DFT-r2SCAN gives TaVMo$_{2}$ in C2/m, monoclinic a bulk resistivity at room temperature of 8 micro-ohm cm.